First-principles data

crystal & case & method & remark & O 1s binding energy shift without final-state effects, relative to the O average in the defect-free film [eV] & O 1s binding energy shift in the initial-state approximation, relative to the same atom without the defect [eV] \\
\hline
amorphous phase of InGaZnO$_4$ (270 K/ps quench) & O atom (bonded to 2 Ga and 1 Zn; 3.63 Å from the defect) at an O vacancy holding two H (charge +2; as one H on metal and a hydroxyl; the missing O was bonded to 2 In and 2 Zn; nearest metals Zn at 1.7 Å, Zn at 1.9 Å, In at 2.9 Å, In at 3.4 Å and Ga at 3.5 Å) & DFT (r2SCAN) & not checked against measurements; a learned potential made the glass; includes a lasting rearrangement of the glass; without the cell's charged background, about 0.2 eV higher per unit of positive charge; with the core hole its sign may differ & -0.24 & -0.19 \\
amorphous In-Ga-Zn-O (In:Ga:Zn = 2:1:1) & O atom (bonded to 3 In and 1 Zn; to 3 In without the defect; 3.37 Å from the defect) at interstitial H (charge -1; as a hydroxyl; nearest metals In at 2.5 Å, In at 2.7 Å, Zn at 2.7 Å, In at 2.8 Å and Ga at 3.0 Å) & DFT (r2SCAN) & not checked against measurements; a learned potential made the glass; metals trap two of the electrons, and in HSE06 such forms are almost never as stable as charge +1; includes a lasting rearrangement of the glass; without the cell's charged background, about 0.2 eV higher per unit of positive charge; with the core hole its sign may differ & -0.13 & 0.20 \\